r2SCAN+rVV10 on rev-vdW-DF2 geometries predicts that an ordered monolayer of the alcohol C4H10O (R-OH → RO* + ½ H2, R = butyl) on bare (111)-oriented gold surface (4.58 molecules per square nanometre, with 1 in the computational cell) (remark: not checked against measurements; without the herringbone reconstruction) has a reaction energy per molecule (from the uncoated surface and the gas, negative if favourable) of 0.53 eV and a work function of the uncoated surface of 5.25 eV.